Simulation summary

a RuZn3/Ge(111) stack was studied in DFT (r2SCAN), where its interface energy per unit area equals 0.97 J/m².
a ScNi/Si(100) stack was studied in DFT (r2SCAN), where its interface energy per unit area equals -0.71 J/m².
Within DFT (r2SCAN), a ScIn3/ZnO(10-10) stack is found to have an interface energy per unit area of -2.23 J/m².
Within DFT (r2SCAN), a HfRu/3C-SiC(110) stack is found to have an interface energy per unit area of 1.52 J/m².
a Gd3Si5/Si(110) stack, with segregated Ca was studied in DFT (r2SCAN), where its interface energy per unit area equals 0.47 J/m².
a PtPb4/ZnS(001) stack was studied in DFT (r2SCAN), where its interface energy per unit area equals 0.82 J/m².
a ZrCu5/c-BN(001) stack was studied in DFT (r2SCAN), where its interface energy per unit area equals 3.19 J/m².
Within DFT (r2SCAN), a Ni2In3/ZnO(000-1) stack is found to have an interface energy per unit area of 1.21 J/m².
Within DFT (r2SCAN), a W/ZnO(000-1) stack is found to have an interface energy per unit area of 0.41 J/m².
Within DFT (r2SCAN), a CrSi/F-terminated diamond(111) stack is found to have an interface energy per unit area of -3.34 J/m².
Within DFT (r2SCAN), a ScH2/AlGaN2(10-10) stack is found to have an interface energy per unit area of 0.62 J/m².
Within DFT (r2SCAN), an ErAs/AlGaN2(000-1) stack is found to have an interface energy per unit area of 1.89 J/m².
Zr2Si on Si(111), with segregated La was studied in DFT (r2SCAN), where its interface energy per unit area equals 0.35 J/m².
Within DFT (r2SCAN), a Zn/diamond(100) stack is found to have an interface energy per unit area of 3.83 J/m².
Within DFT (r2SCAN), a FeB4/β-Ga2O3(100) stack is found to have an interface energy per unit area of 2.70 J/m².
Within DFT (r2SCAN), a RuO2/Ga2AsP(110) stack is found to have an interface energy per unit area of -2.43 J/m².
ScAu on 3C-SiC(001) was studied in DFT (r2SCAN), where its interface energy per unit area equals 1.56 J/m².
Within DFT (r2SCAN), Ru2Si on SiGe(001) is found to have an interface energy per unit area of 0.14 J/m².
Within DFT (r2SCAN), a ScB2/Ge(111) stack is found to have an interface energy per unit area of 1.50 J/m².
Within DFT (r2SCAN), V2C on F-terminated diamond(110) is found to have an interface energy per unit area of -3.28 J/m².
Within DFT (r2SCAN), NiSi2 on Si(111) is found to have an interface energy per unit area of 0.35 J/m².
Within DFT (r2SCAN), Sc5Si3 on Si(111), with segregated N is found to have an interface energy per unit area of -0.57 J/m².
a NbPt2/Si(111) stack was studied in DFT (r2SCAN), where its interface energy per unit area equals -0.20 J/m².
an AuCu/β-Ga2O3(100) stack was studied in DFT (r2SCAN), where its interface energy per unit area equals 1.36 J/m².